First-principles data

Crystal; System; Method; Remark; Result
HI adsorbed on Mo(321); -; RPBE//rev-vdW-DF2; the same calculation in rev-vdW-DF2 missed its lab check; energy of adsorption (negative = exothermic) -0.42 eV
BCl3/Si(100)-p(2×2), clean surface with buckled dimers; undissociated, 0.85 molecules/nm²; r²SCAN+rVV10; "this method missed its lab check; at best metastable, as a reacted form is lower in r2SCAN+rVV10"; adsorption energy, defined as E(adsorbate/surface) − E(surface) − E(free adsorbate) -1.10 eV
HCN adsorbed on Ir(111); -; r²SCAN+rVV10//rev-vdW-DF2; the same calculation in rev-vdW-DF2 missed its lab check; "energy of adsorption (negative = exothermic) -1.67 eV; formation energy E_f with respect to gaseous CH4, NH3 and H2 1.92 eV"
SiF2 adsorbed on a bare TiN(100) slab; undissociated, 0.86 molecules/nm²; rev-vdW-DF2; the same calculation in r2SCAN+rVV10 missed its lab check; adsorption energy, defined as E(adsorbate/surface) − E(surface) − E(free adsorbate) -1.75 eV